Computed values

magnesium zinc telluride (MgZn2Te3) (space group Cmc21, no. 36), (010)-oriented surface, 11.4 Å thick / PBEsol / IP: 5.3 eV
Al4Cu2AsPSe4 (space group C222, no. 21) / rSCAN / effective mass of electrons: 0.26 m_e
MgSeO4 (space group Pnma) / r2SCAN+D4 / computed maximum gap around the Fermi energy: 4.351 eV / computed electronic gap between occupied and empty levels: 4.351 eV
copper titanium germanide (CuTiGe) (space group P63mc, no. 186), (11-20)-oriented surface, 6.1 Å thick / r2SCAN+SOC (remark: doubtful: it includes the strain energy of another functional's geometry) / specific surface energy: 1.7 J/m^2
Ni-Ag-Cu-In compound Ni2AgCuIn8 (space group P422, no. 89), Au substituting for Ni (Au(Ni)) (site 2 of 2), 1/4 substitution / OFR2 / near-Fermi-level density of states (DOS, window half-width ≈ 0.4 eV): 0.432 states/eV per atom
AlIn4As3Sb2 (010) surface (space group Cm, no. 8), 6.5 Å thick / HSE06 / computed minimum vertical band gap: 1.110 eV
iron silicide (Fe13Si3) (space group Pm-3m, no. 221), Cr substituting for Fe (Cr(Fe)) (site 3 of 4), 1/26 substitution / PBEsol (remark: doubtful) / near-Fermi-level density of states (DOS, window half-width ≈ 0.4 eV): 0.938 states/eV per atom / spin polarization around the Fermi energy: 17.89 % / total spin magnetic moment of the cell: 39.55 μB / largest local spin magnetic moment μ_spin: 2.479 μB
Y2IrIn (space group P4/mmm), neutral In vacancy, 32-atom cell, from the pure elements / PBEsol / formation enthalpy: 1.6 eV
MoMnAs (space group F-43m), (110) surface, 5.9 Å film / PET-OMat-S (machine-learned potential) / specific surface energy: 1.8 J/m^2
lanthanum gold gallium silicide (La2Au4GaSi3) (space group C222, no. 21) / r2SCAN / near-Fermi-level density of states (DOS, window half-width ≈ 0.4 eV): 0.344 states/eV per atom
Ni8B3C (space group P422, no. 89) / r2SCAN / V/N: 8 Å³ per atom
tantalum titanium carbide (Ta2Ti3C5) (space group Immm, no. 71), (001)-oriented surface, 7.7 Å thick / PBEsol / near-Fermi-level density of states (DOS, window half-width ≈ 0.2 eV): 0.352 states/eV per atom